crystal; system; functional; remark; ¹⁷O NMR quadrupolar coupling parameter C_Q [MHz]; electric field gradient asymmetry parameter
melt-quenched amorphous InGaZnO4 (quench rate 3 K/ps); "O atom (bonded to 1 In and 3 Ga; 3.57 Å from the defect) at an O vacancy holding two H (charge 0; as two H on metals; the missing O was bonded to 3 In and 1 Zn; nearest metals Zn at 1.9 Å, In at 2.2 Å, In at 2.2 Å, In at 2.3 Å and Ga at 3.1 Å)"; r²SCAN; "such values missed their lab check; a learned potential made the glass"; -2.92; 0.26